Formula, Case, Theory, Largest C-Rh-I angle [degrees]
gaseous RhI(CO)3⁺, "doublet, cation of: tricarbonyliodorhodium", ωB97X-D3(BJ), 154